CsInTe$_2$ (Ama2) | r2SCAN | energy of formation -0.88 eV per atom
Ti$_5$Mo$_4$Fe (P4/mmm) | SevenNet-l3i5 (machine-learned potential) | energy of formation -0.30 eV per atom